## orthorhombic GeAsSe in #52, Feᵢ
r2SCAN+rVV10 results
remark: a lower state may be missing; this charge state isn't settled
μ_Fe in the PAW sphere at defect charge state q = +2: 3.40 μB
μ_Fe in the PAW sphere at defect charge state q = +1: 2.89 μB
μ_Fe in the PAW sphere at defect charge state q = 0: 2.27 μB
μ_Fe in the PAW sphere at defect charge state q = -1: 1.82 μB
μ_Fe in the PAW sphere at defect charge state q = -3: 2.56 μB

## the reaction MoO2Br2* → MoOBr2* + O* on Mo(321)
harmonic transition-state theory on rev-vdW-DF2 results
remark: this method missed its lab check on barriers; a pose with a barely broken bond is lower; it probably has a faster way to split; further bonds break past the saddle
common logarithm of the rate constant of the back reaction in s⁻¹ per site, at 300 °C and unit coverages: 8.8

## gaseous CuFCl, name: chlorofluorocopper
binary-encounter-Bethe (BEB) theory on Hartree-Fock orbitals with an ωB97M-V threshold results
remark: not checked against measurements; Hartree-Fock's electronic state may differ from DFT's
total electron-impact ionization cross section at 100 eV: 6.71 Å²
total electron-impact ionization cross section at 200 eV: 5.81 Å²
total electron-impact ionization cross section at 500 eV: 3.79 Å²
total electron-impact ionization cross section at 1000 eV: 2.43 Å²

## wurtzite-type Ga₀.₇₅Sc₀.₂₅N with lutetium substituted on 8.33% of the cation sites, stress-free, one Ga₃₂Sc₁₂Lu₄N₄₈ SQS, homogeneous ferroelectric reversal along the path through the layered-hexagonal nonpolar reference
r2SCAN+rVV10 results
volume per cation at the transition state: 23.82 Å^3
saddle-point c/a ratio: 1.323
calculated E_gap (at the transition state): 1.85 eV

## the gas-phase dissociative ionization e⁻ + BCl2(NCO) → BCl(NCO) + Cl⁺ + 2 e⁻
PBE0-D3(BJ)//ωB97X-D3(BJ) results
remark: not checked against measurements
Eth (thermochemical, 0 K): 17.97 eV

## wurtzite BeO with Mg on 50% of the cation sites, stress-free, one quasi-random Be24Mg24O48 cell, single domain
GGA-PBEsol results
remark: not checked against measurements
e33: 2.23 C m⁻²
e31: -0.63 C m⁻²
e15: -0.24 C m⁻²
clamped-film piezoelectric coefficient e31,f: -2.01 C m⁻²

## thermal ALD of Ru on Ru(101̄5) using Ru(acac)3 and N₂H₄, doses: 10 Pa for 2 s then 100 Pa for 10 s, with 5 s purges, acac: acetylacetonate
a mean-field microkinetic model on rev-vdW-DF2 (worse than guessing on published processes) results
remark: this model missed its lab check; every site acts as a step edge in the model; the precursor already loosens a ligand as it lands; the model has no sink for the precursor's carbon, so any that stays limits growth; self-limited growth
net GPC (Ru, 400 °C): 0.29 atoms/nm²

## polar orthorhombic (Pca21) HfO2 with Ba on 6.25% of the cation sites and compensating vacancies on 3.12% of the O sites, (001) film at 0% biaxial strain, one quasi-random Hf30Ba2O62 cell
r2SCAN+rVV10 results
ρ: 10.179 g cm⁻³
effective IR-active phonon frequency: 297 cm⁻¹

## cubic rhodium (Rh) in #225, bound vacancy–iodine pair, equilibrium vacancies, 1 bar HI + 1 bar H₂, compound formation excluded
PBEsol on rescaled r2SCAN geometries results
remark: not checked against measurements
log10 of the iodine solubility (atoms per host atom) at 100 °C: -36.1
log10 of the iodine solubility (atoms per host atom) at 400 °C: -22.3
log10 of the iodine solubility (atoms per host atom) at 800 °C: -15.8

## diamond cubic Si in Fd-3m, vacancy of Si next to interstitial O, charge -1, spin 1/2, about C2v symmetry, nucleus: Si with 4 Si at 2.36 to 2.37 Å, 3.97 Å from the atom with the most spin, mean of 2 alike
DD-PBE0 on HSE06 geometries results
∫(ρ↑ − ρ↓) dV over the atom's Voronoi cell: 0.025 electrons

## conversion of adsorbed C₂H₄ and adsorbed oxygen into adsorbed CH₂CH and adsorbed OH on Ir(111)
r2SCAN+rVV10//rev-vdW-DF2 results
remark: the same calculation in rev-vdW-DF2 missed its lab check
Ea relative to separately adsorbed reactants: 1.34 eV

## an extra Ni atom in hydrogenated amorphous silicon nitride (SiN:H) with 20% H, charge +3, Fermi level at mid-gap, mean over cells' lowest sites
r²SCAN results
remark: not checked against measurements; the glass is a bond-switching model; charge or spin leaves the guest in some cells; the guest binds to a flaw of the glass in some cells
solution energy referenced to bulk Ni: 5.90 eV
E_sol vs. isolated Ni atom: 1.31 eV

## otherwise H-covered Ge(001)-2×1, reaction B2H6(g) → BH3* + BH3(g) (dissociative adsorption; one BH3 stays on the Ge atom) at the two atoms of one dimer (bare Ge and bare Si), 2.56 nm² cell
RPBE//r2SCAN+rVV10 results
remark: r2SCAN+rVV10 missed its lab check on barriers; the products lie above the transition state; the saddle covers only part of the step
ΔE‡ (from the adsorbed state): 0.31 eV
ETS relative to separated reactants: 0.42 eV
energetic span of the reaction path, desorption included (largest rise from any state to a later one): 0.63 eV

## gallium arsenide (GaAs), Be_Ga, charge state -1
HSE06 (partly with r2SCAN force constants) + T-matrix results
remark: not checked against measurements; the defect's scattering is probably a little low; a weak resonance can come from the cell's size
resonant frequency of phonon–defect scattering: 3.7 THz

## cubic rhodium silicide (RhSi) in #198, unsupported 1.08-nm-thick nanosheet with (111) faces, made, asymmetric slab of 16 atomic layers, Rh-terminated top surface cut 0.81 Å above the next Si layer, T = 300 K, transport along [101̄]
RPBE on rescaled r2SCAN geometries results
remark: not checked against measurements
ballistic electrical conductance per unit transverse length: 2.86 G₀/nm
Sharvin conductance per unit cross section GSh/A: 0.203 ×10¹⁵ S/m²
conductance per unit cross section relative to bulk in the ballistic limit: 1.95
bulk-normalized conductivity (CRTA, same τ as bulk): 0.937

## gaseous ZnCl(dmae)⁺, doublet, rearranged, cation of: chloro(2-dimethylaminoethoxo)zinc
ωB97X-D3(BJ) results
zero-point energy: 3.942 eV

## In adatom on free-standing monolayer InSe
HSE results
remark: depends on the cell's size; such values missed their lab check
acceptor ionization energy (0/-): 2.50 eV
(0/-) charge transition level below the CBM: -0.23 eV
position of the 0/-1 defect transition level relative to E_vac: -3.93 eV

## monoclinic HfO2 in P21/c, W on Hf's site
DD-RSH-CAM results
zero-phonon line energy E_ZPL for capture of an electron by the defect with charge +2: 3.45 eV
Franck–Condon relaxation energy on electron trapping by the +2 charge state: 0.99 eV
⟨ħω⟩ (e⁻ capture, initial q = +2): 88 meV
Huang–Rhys factor (lower bound) for electron capture in the +2 charge state: 11.3
classical energy barrier to non-radiative electron capture by the defect in charge state +2: 1.54 eV
luminescence peak if a centre of charge +2 captures an electron radiatively: 2.46 eV

## HfSe₂/Ga₂Se₃ heterobilayer with polar α-In₂Se₃-type Ga₂Se₃, 1×1/1×1 stack, matching strain applied to the polar layer, its polarization P switched away → toward HfSe₂
rev-vdW-DF2 results
remark: not checked against measurements; rough, as the gap is nearly or fully closed
change in total energy per unit area: 0.64 meV Å⁻²
change in valence band offset (HfSe₂ VBM minus polar-layer VBM): -0.800 eV
change in conduction band offset (HfSe₂ CBM minus polar-layer CBM): -0.698 eV
atom-averaged electrostatic potential shift, HfSe₂ minus polar layer: 0.803 V

## In-Zn-O in the amorphous phase (In:Zn at. ratio 1:5), O atom (bonded to 3 In and 1 Zn; 3.17 Å from the defect) at an O vacancy (charge 0; the missing O was bonded to 3 In and 2 Zn; nearest metals In at 1.5 Å, Zn at 2.2 Å, Zn at 2.3 Å, In at 2.6 Å and In at 2.6 Å)
r²SCAN results
remark: not checked against measurements; a learned potential made the glass; with the core hole its sign may differ
initial-state ΔBE(O 1s) vs. the O mean in the defect-free film: 0.01 eV
O 1s binding energy shift in the initial-state approximation, relative to the same atom without the defect: 0.01 eV

## the aqueous cleavage of the Si-N bond of Si(OH)3-NHSiH3 (a cluster model of silicon nitride) by acid hydrolysis with H3O⁺, 3 further explicit waters, etchant at 1 mol/L, associative path
ωB97M-V/C-PCM//B3LYP-D4 results
remark: this method missed its lab check
G_rel of the reactant complex (RC) at 25 °C, with the infinitely separated reactants set to zero: 19.4 kJ/mol
Gibbs free energy of the first transition state (Si-O bond formation) relative to the separated reactants at 25 °C: 25.1 kJ/mol
ΔG(INT1, adduct) at 25 °C relative to separated reactants: 19.1 kJ/mol
relative Gibbs energy of the adduct INT2 (25 °C, separated reactants as zero): 37.1 kJ/mol
free energy at 25 °C of the third activated complex (cleavage of the Si-N bond) with the separated reactants taken as zero: 43.0 kJ/mol
ΔG of the product complex vs. separated reactants (25 °C): -37.1 kJ/mol

## the reaction SiF4* → SiF3* + F* on Ni/Si-terminated NiSi(010) (axes b < a < c)
rev-vdW-DF2 results
remark: not checked against measurements
ΔrE for separately adsorbed species: -0.76 eV

## monoclinic zirconia, Hᵢ, ground-state configuration in each charge state
HSE results
remark: it may have changed its form; not checked against measurements
change in defect formation energy at -2% biaxial strain in the (001) plane for charge state -1, with the Fermi level at the VBM: 159 meV

## clean Si₀.₂₅Ge₀.₇₅(001)-(2×1) surface, reaction SiH3CH3(g) → SiH2CH3* + H* (dissociative adsorption) at the two atoms of one dimer (bare Si and bare Si), 2.51 nm² surface cell
r2SCAN+rVV10 results
remark: one random arrangement of the alloy
zero-point energy correction to the activation energy from the adsorbed state: -0.01 eV
ZPE(TS) − ZPE(separated reactants): 0.01 eV
ΔE_ZPE of adsorption, prior to reaction: 0.02 eV
zero-point energy correction to the reaction energy from the separated reactants to the product: 0.04 eV

## a regular Si-Si bond with added 2 F near the interface of nitrided SiO2 on Si(001), 1.2 Å into the Si from interface 1
HISS results
remark: one site in one model; not checked against measurements
energy required to remove 2 F as free atoms, with the charge staying at 0: 9.47 eV
binding energy (positive if bound) relative to 2 free F atoms (Fermi level at the VBM of Si): 9.47 eV
binding energy (positive if bound) relative to 2 free F atoms (Fermi level at mid-gap of Si): 9.47 eV
binding energy (positive if bound) relative to 2 free F atoms (Fermi level at the CBM of Si): 9.47 eV

## isolated neutral Mn–As atom pair, Mn → As (at rest), vs. E_lab, classical scattering on the repulsive part of V(r), lowest state found
scalar-relativistic r2SCAN results
remark: not checked against measurements
nuclear stopping cross-section εn at an incident energy of 173 eV: 314 eV Å²
nuclear stopping cross-section εn at an incident energy of 520 eV: 583 eV Å²
nuclear stopping cross-section εn at an incident energy of 1733 eV: 1000 eV Å²
nuclear stopping cross-section εn at an incident energy of 5200 eV: 1520 eV Å²

## α-cristobalite SiO₂(101) with single silanols (one OH per surface Si) at 4.9 per nm², reaction O-GaEt2* + H2O → O-GaEt(OH)* + C2H6 (co-reactant's ligand exchange; following O-H* + GaEt3 → O-GaEt2* + C2H6; the grafted Ga is bonded to one O and one OH of the surface), 1.63 nm² surface cell
r2SCAN+rVV10 results
net charge of the reacting Ga atom from Bader analysis of the transition state: 1.65 e
net charge of the reacting C atom from Bader analysis of the transition state: -0.45 e

## bare (0001) surface of α-Al₂O₃, C atom (in C2H5; bonded to 2 H and C, and to Al of the surface; one of 2 alike) of reacted AlEt3 (split into C2H5Al (on O) and 2 × C2H5 (on Al)), at a coverage of 0.73/nm²
r2SCAN+rVV10 results
remark: other products may be lower
shortest C–H bond length: 1.09 Å
longest C–H bond: 1.10 Å
bond distance R(C–C): 1.54 Å
C(adsorbate)-Al(surface) bond distance: 1.96 Å
z − z(top heavy atom of the adsorbate-free surface): 2.5 Å

## amorphous Si₃N₄ surface with 4.3 F/nm² and 4.3 NH/nm², etch step (*N)2SiF2 + HF(g) + NH3(g) → (*N)SiF3 + *NH + NH3(g) (HF breaking the Si-N back bond, with NH3 as the proton's relay; once the site has reacted with 1 HF), central Si with r(Si–F) = 1.58, 1.58 Å and r(Si–N) = 1.72, 1.74 Å before reaction, scissile bond 1.72 Å, A_cell = 1.16 nm²
transition-state theory on RPBE//r2SCAN+rVV10 results
remark: r2SCAN+rVV10 missed its lab check on barriers; a higher saddle may lie on the way; a lower adsorbed state, with the proton already passed, may exist; its edge-sharing tetrahedra may be unusually reactive; one patch of a glass that a learned potential made; one site of one small amorphous model; the surface is metastable, as it has a lower form
log10 of the elementary-step rate constant in s⁻¹ from the adsorbed state at T = 25 °C: -3.4
log10 of the elementary-step rate constant in s⁻¹ from the adsorbed state at T = 250 °C: 3.2
log10 of the elementary-step rate constant in s⁻¹ from the adsorbed state at T = 600 °C: 6.8

## polar orthorhombic (Pca21) Hf0.5Zr0.5O2 with Si on 3.12% of the cation sites and uncompensated vacancies on 1.56% of the O sites, stress-free, one quasi-random Zr16Hf15SiO63 cell
r²SCAN results
remark: not checked against measurements
mean static relative permittivity at constant strain: 23.6
ε∞ (mean): 4.97
static k value along the long a-axis at fixed strain: 20.7
static dielectric constant along b at fixed strain: 25.1
low-frequency dielectric constant along [001], the polar axis, at constant strain: 25.1

## amorphous SiN:H network in which H makes up 20% of the atoms (Si₄₄N₆₂H₂₆ cell), reaction Si-H + NH3 → Si-NH2 + H2 of one molecule with one Si-H bond, H bound to 1 Si is displaced from Si with 1 H and 3 N ligands, at a single representative 1.46 Å bond
r2SCAN+rVV10 results
remark: barely checked against measurements; the glass is a bond-switching model; probably about 0.2 eV too low, to judge by coupled cluster on molecules
reaction barrier measured from the free molecule and the empty glass: 1.88 eV
E_act with respect to the molecule's most favorable state next to the bond: 2.65 eV

## w-CoO(0001) with a bridging OH density of 5.7 × 10¹⁴ cm⁻² (Co native oxide model), bis(ethylcyclopentadienyl)ruthenium adsorbed, 1.40 nm² supercell
optB88-vdW//r2SCAN+rVV10 results
remark: not checked against measurements; this method nearly closes the oxide's gap
molecular ΔE_ads (negative for binding): -1.11 eV